compound & space group & case & experiment & method & remark & result \\
\hline
orthorhombic MgCd$_3$S$_2$Se$_2$ & Fmm2, #42 & - & - & r2SCAN meta-GGA & - & volume 26 Å³/atom \\
laitakarite (Bi$_4$Se$_3$) & - & uniaxial strain ∥ [0001]: +1.2% & unstrained Bi4Se3 (hexagonal axes, R-3m): a = 4.27, c = 40 Å (single crystal, X-ray diffraction) & r²SCAN+D3(BJ) & - & lattice constant a 4.256 Å; lattice constant c 41.28 Å; density 8.252 g/cm³; mean distance to the nearest neighbour 2.945 Å; shortest distance from Bi to its first shell of neighbours 2.882 Å; longest distance from Bi to its first shell of neighbours 3.086 Å \\
monoclinic PbMgSSe & P2/m, #10 & - & - & DFT (PBEsol) & - & energy of formation -0.8 eV/atom \\
rhombohedral SnSi$_8$C & R3m, #160 & at 6 GPa & - & GFN1-xTB (tight binding) & - & volume 19 Å³/atom \\
rhombohedral MgAlInSiO$_6$ & R3, #146 & - & - & DFT (PBEsol) & - & hole mass (harmonic mean over directions) 2.014 m_e \\
beta-silver bismuth selenide & - & - & - & r2SCAN meta-GGA & - & onset of strong absorption (10 per μm) 1.610 eV; reflectance at 589 nm 58.87 %; refractive index at 589 nm 6.829; extinction coefficient at 589 nm 2.263; refractive index at 193 nm 1.015; extinction coefficient at 193 nm 1.432 \\
orthorhombic tin(II) sulfide (SnS) & Imm2, #44 & - & - & v2-sregTM & - & density of states within about 0.2 eV of the Fermi level 0.033 states/eV per atom \\
Ga2BN2Sb & P3m1 & on the lattice of Al2BN2Sb & - & rev-vdW-DF2 & - & computed band gap 0.0 eV \\
CsKLiSb & P21/m & - & - & HSE06 hybrid DFT & - & computed band gap 1.7 eV \\
hexagonal Mn$_3$CoMoGe$_3$ & P6$_3$22, #182 & - & - & MACE-MPA-0 (machine-learned potential) & - & bulk modulus 121 GPa \\
orthorhombic PdCuAuIn & Pmmm, #47 & - & - & DFT (PBEsol) & - & density of states within about 0.2 eV of the Fermi level 0.370 states/eV per atom; mean Fermi velocity 7.546 10⁵ m/s; shear modulus (Hill average) 41.48 GPa; Young's modulus (Hill average) 114.2 GPa; Poisson's ratio (Hill average) 0.376; longitudinal speed of sound in a polycrystal 4.057 km/s \\
TiRu7 & Fm-3m & - & - & optB86b-vdW & doubtful: it includes the strain energy of another functional's geometry & energy of formation -0.1 eV/atom \\